Calculated properties

crystal	space group	system	method	remark	result
GaAl3N2Sb2	P-4m2	-	DFT (PBEsol)	-	B_0 65 GPa
AgCsPo	P4/nmm	biaxial ε_∥ = +3%, (001) plane	r2SCAN meta-GGA	-	average volume per atom 39.8 Å³ per atom
MgNbPt2	P4/mmm	-	r2SCAN-L	-	average volume per atom 16.0 Å³ per atom
BaCd2O3	Immm	-	HSE06 hybrid DFT	-	min. optical phonon freq. at Γ (imag. as negative) -180.2 cm-1
YAlF6	Fm-3m	-	BLYP	-	min. optical phonon freq. at Γ (imag. as negative) 35.91 cm-1; mean high-frequency relative permittivity 1.932; static refractive index n(0) averaged over directions 1.390; extraordinary minus ordinary refractive index 0.000
NiPt3	Pmmm	on the lattice of NiCu3	r2SCAN meta-GGA	doubtful	average v_F 3.742 10⁵ m/s
La2MgY	P4mm	-	SevenNet-l3i5 (machine-learned potential)	-	formation enthalpy -0.05 eV per atom
Co3CuAl2	P4mm	-3% biaxial strain in the (001) plane	MACE-MPA-0 (machine-learned potential)	-	min. optical phonon freq. at Γ (imag. as negative) 115.0 cm-1
K2HgTe2	I4/mmm	-	r2SCAN meta-GGA	-	orientationally averaged effective hole mass (harmonic average) 0.825 m_e; median energy of optical transitions 4.726 eV
As2S6Ti	R3	biaxial ε_∥ = -0.75%, (0001) plane	HSE06+D3	-	min. optical phonon freq. at Γ (imag. as negative) 96.22 cm-1
BaSrTe4Ti	P21/m	-	PBE0+SOC	-	highest phonon frequency at q = 0 for the cell used in the calculation 321.6 cm-1
GaMn	Cmcm	-	r2SCAN+rVV10	-	net magnetic moment μ 1.66 μ_B/atom
Cu2Ga2S3Se	C2	-	MS-B86bl	-	orientationally averaged effective hole mass (harmonic average) 0.357 m_e; mixing energy relative to CuGaSe2 and CuGaS2 in the I-42d structure 5.452 meV per atom
LaSn2	I41/amd	-	r2SCAN+rVV10	-	average volume per atom 30.5 Å³ per atom
ordered W1.5Mo1.5Ru	P-4m2	-	DFT (PBEsol)	-	B_0 299 GPa
Ga2PdRu	P4/mmm	-	vdW-DF2	doubtful	average v_F 5.197 10⁵ m/s
Cr2Mn3Al	P4/mmm	+3% biaxial strain in the (001) plane, other dimensions held	HSE06 hybrid DFT	without LO-TO splitting	ω_max(Γ) 421 cm-1
MgIn2GeO6	R-3	-	DFT (PBEsol)	-	B_0 137 GPa
strontium scandate	Cmcm	-	r2SCAN meta-GGA	-	average volume per atom 12.6 Å³ per atom
CMo2NZr2	P2/m	-	r2SCAN+D3(BJ)	-	formation enthalpy -0.72 eV per atom
CdSn2I3Br3	Cm	-	DSH	-	calculated E_gap 3.12 eV
MoO6TaV	P42nm	-	MS0	not the ground state; doubtful: it includes the strain energy of another functional's geometry	formation enthalpy -2.48 eV per atom
indium(II) sulfide	R3m	using the InSe cell parameters	r2SCAN+D3(BJ)	-	average distance from each atom to its closest neighbor 2.566 angstrom; mean S-site bond distance (CN = 3) 2.566 angstrom
Ga4S4SeTe	Imm2	-	DFT (PBEsol)	doubtful	orientationally averaged effective hole mass (harmonic average) 1.893 m_e